Computed values

Sc2NiCuC (space group P4/mmm) by r²SCAN -> C11 254 GPa, C12 39.1 GPa, C13 69.5 GPa, C33 319 GPa, C44 44.6 GPa, C66 45.2 GPa
orthorhombic CuAgF3 (space group Pbam, No. 55) by r²SCAN+U -> principal EFG component V_zz at the Ag site 8.74 ×10²¹ V/m², asymmetry parameter of the electric field gradient at Ag 0.35, principal EFG component V_zz at the Cu site -22.7 ×10²¹ V/m², asymmetry parameter of the electric field gradient at Cu 0.55, abs(C_Q) for Cu 121 MHz, highest-frequency Cu NQR line 63.3 MHz
cubic Mn5ZnS8 (space group F-43m, No. 216) by r²SCAN (remark: elastically unstable) -> density 3.81 g/cm^3
Rb2SrThS4 (space group P2/m) by r²SCAN+rVV10 -> nearest-neighbour Th–S distance 2.76 Å, nearest-neighbour Sr–S distance 2.98 Å, nearest-neighbour Rb–S distance 3.27 Å